Calculations on the reaction O-WF5* + glycol → O-WF4(OCH2CH2OH)* + HF (co-reactant's ligand exchange; following O-H* + WF6 → O-WF5* + HF; the grafted W is bonded to one O of the surface) on α-cristobalite SiO2(101) with a single-silanol surface concentration of 4.9 × 10¹⁴ cm⁻² (1.63 nm² surface cell) with r²SCAN+rVV10 yield an E_HOMO (slab, vs. vacuum, before reaction) of -8.51 eV, a vacuum-referenced LUMO level of the slab prior to the reaction of -5.16 eV and a μ_z(TS) − μ_z(initial surface) per cell with z pointing out of the surface of -0.04 e Å.

Calculations on the etch step (*Ge)2Ge(OH)2 + H2O(g) → (*Ge)Ge(OH)3 + *GeH (H2O breaking the Ge-Ge back bond; once the site has reacted with 1 H2O) on hydrogen-terminated germanium (111) with one Ge-H bond per top-layer atom (1.25 nm² supercell) with r²SCAN+rVV10 (remark: its k-points omit Γ, so the gap may be too wide) yield a HOMO level of the slab before the etch step (E_vac = 0) of -4.83 eV and an E_LUMO − E_vac of the slab before reaction of -3.28 eV.